Calculated properties

compound & symmetry & method & calculated electronic band gap [eV] & experimental value \\
\hline
As$_{2}$CaCu$_{4}$ & P4$_{2}$/mnm & r2SCAN & 0.0 & - \\
Hf3Co2Ru & P4/mmm & r2SCAN & 0.0 & - \\
TlAuPaTe3 & P21/m & HSE06 & 1.1 & - \\
chalcopyrite GaInSb$_{2}$ & - & HSE06 & 0.6 & Ga0.5In0.5Sb (alloy, F-43m): band gap = 0.43 eV \\
O$_{10}$Pa$_{4}$Ra & I4/mmm & HSE06 & 0.0 & - \\
Ba$_{3}$GeSe$_{5}$ & Pnma & HSE06 & 2.4 & - \\
Au$_{4}$BaSr$_{8}$ & C2/m & r2SCAN & 0.0 & - \\
PbMn3(CO3)4 & R32 & HSE06 & 5.0 & - \\